DFT results

AgNbHf₂ in P4/mmm
functional: DFT-r2SCAN
D(E) averaged from about 0.4 eV below to about 0.4 eV above E_F: 0.969 states/eV per atom

Fe5Al8 in I-43m, Pd substituting for Al (12-fold site), 1 in 16
functional: DFT-PBEsol
D(E) averaged from about 0.4 eV below to about 0.4 eV above E_F: 0.590 states/eV per atom
spin polarisation near the Fermi level: -29.71 %
max. atomic spin moment m_s: 1.971 μB

tistarite (titanium sesquioxide), Fe-for-Ti substitution, 1 out of 16
functional: r2SCAN+rVV10
D(E) averaged from about 0.4 eV below to about 0.4 eV above E_F: 0.487 states/eV per atom
spin polarisation near the Fermi level: -12.57 %
net spin magnetization integrated over the cell: 3.772 μB
max. atomic spin moment m_s: 3.469 μB

Ta5Mo4Fe in P4/mmm
functional: DFT-r2SCAN
D(E) averaged from about 0.4 eV below to about 0.4 eV above E_F: 0.675 states/eV per atom
spin polarisation near the Fermi level: 5.97 %
max. atomic spin moment m_s: 1.776 μB

CoNbP in P31m
functional: HSEsol
D(E) averaged from about 0.4 eV below to about 0.4 eV above E_F: 0.477 states/eV per atom

Au4In2SnSb in I4/mmm
functional: DFT-HSE06
D(E) averaged from about 0.4 eV below to about 0.4 eV above E_F: 0.354 states/eV per atom

Cu₂AsSe₂S in Cmc2₁
functional: r2SCAN+rVV10
D(E) averaged from about 0.4 eV below to about 0.4 eV above E_F: 0.514 states/eV per atom

La2ScPd4Sb3 in P-4m2, Ag substituting for Pd (site 2 of 3), 25% Ag
functional: SCAN
D(E) averaged from about 0.4 eV below to about 0.4 eV above E_F: 0.426 states/eV per atom